DFT results

Compound  Space group  Case  Theory  Remark  Mean outward shift of the defect site's first shell of neighbours [Å]  Largest shift of a host atom [Å]
Ni4AuIn  F-43m  neutral In vacancy, 24-atom cell  r2SCAN  not the ground state; doubtful  -0.047  0.261
tetragonal AgPd9Pt2  P4/mmm  Ag_Pd^{0} defect (site 4 of 4), 24-atom cell  r2SCAN  -  0.011  0.028
tetragonal Cu2YSb2S2O4  I4/mmm  V_Cu^{0} defect, 44-atom cell  r²SCAN+D3(BJ)  -  0.058  0.151
monoclinic Ga3InAs2Sb2  C2  V_In^{0} defect, 32-atom cell  r2SCAN  -  -0.304  0.492
rhombohedral Ga2Zn2LaCa2  R-3m  V_Zn^{0} defect, 28-atom cell  r2SCAN  -  0.075  0.145
YIrZn4  F-43m  neutral Ir vacancy, 24-atom cell  r2SCAN  -  0.017  0.086
ScZnCrO4  Imma  neutral Cr-on-Sc antisite, 28-atom cell  r2SCAN  -  -0.078  0.093
monoclinic Nb4AsP3  Pc  V_Nb^{0} defect (next to 2 As and 4 P), 32-atom cell  r2SCAN  -  -0.025  0.110
trigonal AlGa5As6  P31m  Ga_As^{0} defect (site 2 of 3), 36-atom cell  r2SCAN  -  0.003  0.073
hexagonal Sn3InAu2  P-6m2  Sn_In^{0} defect, 36-atom cell  r2SCAN  -  0.014  0.082
Sc3Ni8In  P3m1  neutral Ni vacancy (site 1 of 4), 36-atom cell  r2SCAN  -  -0.019  0.041
orthorhombic Zn6CuIr  Pmm2  V_Cu^{0} defect, 32-atom cell  r2SCAN  -  -0.013  0.105
triclinic Ga2Au3Y  P-1  V_Ga^{0} defect (next to 5 Au), 24-atom cell  PBEsol  -  -0.020  0.281
trigonal TaZr2Ba3O9  P-3m1  Zr_Ba^{0} defect (site 2 of 2), 30-atom cell  r2SCAN  -  0.003  0.737
monoclinic Zn2SSe  Cm  V_Se^{0} defect (site 2 of 4), 32-atom cell  r2SCAN  -  -0.268  0.761
trigonal Fe2NbSr3O9  P-3m1  Nb_Sr^{0} defect (site 2 of 2), 45-atom cell  r2SCAN  -  -0.144  0.927
tetragonal Al2BaSi2  I4/mmm  V_Si^{0} defect, 25-atom cell  PBEsol  -  -0.090  0.091
trigonal In2BNP2  P3m1  N_P^{0} defect (4-fold site), 24-atom cell  PBEsol  -  -0.251  0.350
tetragonal AuCa2Sr  P4/mmm  V_Sr^{0} defect, 32-atom cell  r2SCAN  -  -0.142  0.579
TiRh6Al5  Cmmm  neutral Al vacancy (site 3 of 3), 36-atom cell  r2SCAN  -  0.015  0.064
Fe2Pd  Fd-3m  neutral Pd-on-Fe antisite, 24-atom cell  r2SCAN  -  0.043  0.048
monoclinic Co3Fe5B8  Pm  V_Co^{0} defect (site 2 of 3), 32-atom cell  r2SCAN  -  -0.031  0.072
triclinic Pb3SSe2  P-1  V_Pb^{0} defect (site 1 of 4), 24-atom cell  r2SCAN  -  0.124  0.212
Mg3Ga  P-6m2  neutral Ga vacancy, 48-atom cell  PBEsol  -  0.000  0.320